First-principles data

When PbFCl-type zirconium oxysulfide is calculated with DFT (r2SCAN), the ΔEf is -2.78 eV/atom. When Sr6PdCd2 (P-62m) is calculated with DFT-PBEsol, the ΔEf is -0.27 eV/atom. When LiHg2TaF8 (C2/c) is calculated with hybrid DFT (HSE06), the ΔEf is -2.66 eV/atom. When lutetium carbodiimide (R32) is calculated with DFT (r2SCAN), the ΔEf is -0.87 eV/atom. We ran DFT-PBE on Zr2Nb3 (I4/mmm) and found that its ΔEf is 0.09 eV/atom. When sodium indate (R-3m) is calculated with hybrid DFT (HSE06), the ΔEf is -1.68 eV/atom. We ran r²SCAN+rVV10 on KBaCu4As4 (Cmmm) and found that its ΔEf is -0.45 eV/atom. We ran r²SCAN+rVV10 on bismuth phosphate (I41/amd) and found that its ΔEf is -2.11 eV/atom. Experimentally, BiPO4 (monoclinic, P21/c) has a formation enthalpy of -1173 kJ/mol, or -2.026 eV/atom. When Nb2In7C (P-3m1) is calculated with DFT (r2SCAN), the ΔEf is -0.17 eV/atom. When HfSn2O4 (P21/c) is calculated with DFT (r2SCAN), the ΔEf is -2.38 eV/atom. When NaBeP (P4/nmm) is calculated with DFT (r2SCAN), the ΔEf is -0.56 eV/atom. We ran r²SCAN+rVV10 on KICl (I4/mmm) and found that its ΔEf is -1.49 eV/atom. When Cs2HgF4 (I4/mmm) is calculated with DFT (r2SCAN), the ΔEf is -2.41 eV/atom. We ran r²SCAN+rVV10 on Cs6HTe2F (Fm-3m) and found that its ΔEf is -1.43 eV/atom. When Al4Ge4Si3As5 (P-4m2) is calculated with DFT (r2SCAN), the ΔEf is -0.25 eV/atom. We ran DFT (r2SCAN) on Cs2TlScI6 (Fm-3m) and found that its ΔEf is -1.45 eV/atom.